orthorhombic Sc4SiPS2 in No. 67; PET-OMat-S (machine-learned potential); formation enthalpy -1.53 eV per atom
tetragonal Ta2Ag9Ni in No. 123; HSE06 (remark: doubtful); formation enthalpy 0.46 eV per atom
NaCaP in F-43m; PET-MAD-S 1.6 (machine-learned potential); formation enthalpy -1.00 eV per atom
tetragonal BaAuLiGe2 in No. 119; PBEsol; formation enthalpy -0.55 eV per atom
trigonal BiGaTeO6 in No. 149; MS2 (remark: doubtful: it includes the strain energy of another functional's geometry); formation enthalpy -1.44 eV per atom
tetragonal YRu2GeP in No. 107; vdW-DF2 (remark: doubtful: it includes the strain energy of another functional's geometry); formation enthalpy -0.61 eV per atom
orthorhombic HfTi5Ga2O2 in No. 38; MACE-MPA-0 (machine-learned potential); formation enthalpy -1.37 eV per atom
BeHg5Te6 in P3m1; rVV10 (remark: doubtful: it includes the strain energy of another functional's geometry); formation enthalpy -0.01 eV per atom
rhombohedral Sb4Te3 in No. 166; LDA+SOC; formation enthalpy -0.08 eV per atom
tetragonal Ni5Au2Sb in No. 139; HSE06 (remark: doubtful: it relaxed to a cell whose proportions differ from the given one's by over 8%); formation enthalpy -0.01 eV per atom
hexagonal Sc6Sn2As in No. 189; PBEsol; formation enthalpy -0.76 eV per atom
tetragonal TaTiW2Mo2 in No. 139; PBEsol; formation enthalpy -0.13 eV per atom